Crystal  Case  Theory  Remark  Quadrupole coupling C_Q of ¹⁷O [MHz]  Field-gradient asymmetry η
amorphous InGaZnO4 with a low mass density of 5.53 g cm⁻³  O atom (neighbours Ga at 1.96 Å (which has 5 O), Zn at 1.96 Å (4 O), In at 2.17 Å (5 O), In at 2.22 Å (5 O); 2.54 Å from the defect) at interstitial H (charge -1; as H on metal; nearest metals In at 1.9 Å, In at 2.0 Å, Zn at 2.2 Å, Ga at 3.2 Å and Zn at 3.3 Å)  LAK on r²SCAN geometries  such values missed their lab check; a learned potential made the glass; usually not the lowest form at this charge; the sign means little, as η is near 1  2.16  0.91